DFT results

Task: estimate the rev-vdW-DF2 result for CH3C(N)NC(CH2)CHO on Cu(111) (remark: this method missed its lab check).
Answer: formation energy (against CH4(g), H2O(g), NH3(g) and H2(g)) 7.53 eV

Task: estimate the rev-vdW-DF2 result for a 2-atom Co cluster on CH3-terminated Si(111), with one CH3 per top-layer Si atom (no chemical reaction with the support) (remark: the same calculation in r2SCAN+rVV10 missed its lab check; may include a change of the surface itself; an atom lies within the surface; a much lower form may have been missed; the flat form isn't level).
Answer: energy of the heaped or upright form less the flat-lying form 4.53 eV

Q: What does DFT (r2SCAN) give for an In atom (bonded to 5 O; to 6 O without the defect; 3.77 Å from the defect) at an O vacancy holding one H (charge -1; as H on metal; the missing O was bonded to 1 In and 2 Ga; nearest metals In at 1.5 Å, Ga at 1.7 Å, Ga at 2.7 Å, Ga at 3.5 Å and In at 3.7 Å) in amorphous ternary oxide containing indium and gallium in a mole ratio of 1 to 1 (remark: such values missed their lab check, which had only other elements; a learned potential made the glass; metals trap two of the electrons, and in HSE06 such forms are almost never as stable as charge +1; the sign means little, as η is near 1)?
A: The quadrupole coupling C_Q of ¹¹⁵In is -230 MHz and the field-gradient asymmetry η is 0.96.

Q: What does B2GP-PLYP-D3(BJ)//ωB97X-D3(BJ) give for the gas-phase dissociative ionization e⁻ + SiCpMe2 → SiCpMe + CH3⁺ + 2 e⁻ (remark: not checked against measurements)?
A: The thermochemical threshold energy at 0 K is 11.87 eV.